Simulation summary

A Ga atom (bonded to 5 O at 1.83 to 2.17 Å) in InGaZnO4 quenched into the amorphous state at 270 K ps⁻¹ (pristine structure from quench run 1) was studied in r²SCAN (remark: such values missed their lab check; a learned potential made the glass), where its nuclear quadrupole coupling constant C_Q of ⁷¹Ga equals -16.1 MHz and its electric field gradient asymmetry parameter equals 0.86.